DFT results

Crystal, Space group, Case, Method, Remark, Mode-averaged phonon scattering rate at 2 THz due solely to defect-induced mass disorder [ns⁻¹], Mode-averaged phonon scattering rate at 3 THz due solely to defect-induced mass disorder [ns⁻¹], Mode-averaged phonon scattering rate at 4 THz due solely to defect-induced mass disorder [ns⁻¹], Mode-averaged phonon scattering rate at 6 THz due solely to defect-induced mass disorder [ns⁻¹], Mode-averaged phonon scattering rate at 8 THz due solely to defect-induced mass disorder [ns⁻¹], Mode-averaged phonon scattering rate at 12 THz due solely to defect-induced mass disorder [ns⁻¹]
4H-SiC, P63mc, "point defect Rh_Si, 4H, hex. Si site, net charge +1, 1E+20 defects/cc, excl. free-carrier scattering", PBEsol (partly with r2SCAN force constants) + T-matrix and Boltzmann transport, "the same calculation in r2SCAN missed its lab check on dopants that give free carriers; from a small supercell, whose images affect the defect strongly", 0.74, 5.5, 36, 300, 75, 60